Simulation summary

formula	symmetry	system	theory	density of states within about 0.2 eV of the Fermi level [states/eV per atom]
rhombohedral Ir3Pt	R-3m	(11-20) surface plane, d_slab = 6.8 Å	hybrid DFT (HSE06)	0.821
orthorhombic Sc3NiC4	Immm	(1 0 0) surface plane, d_slab = 3.4 Å	DFT (r2SCAN)	0.479
Pd2In	Pnma	(001) surface, 16.5 Å film	DFT-PBEsol	0.400
cubic Po	Pm-3m	(0 0 1) surface plane, d_slab = 9.9 Å	SOGGA	0.672
tetragonal Cu2SiSe4	I-42m	(1 0 1) surface plane, d_slab = 14.2 Å	WC	0.727
tetragonal WCo3Al2	P4/mmm	-	hybrid DFT (HSE06)	0.169
hexagonal MgAlB4	P6/mmm	(11-20) surface plane, d_slab = 9.1 Å	TASK	0.173
hexagonal MgScPt	P-62m	(10-10) surface plane, d_slab = 6.1 Å	r²SCAN+SOC	0.697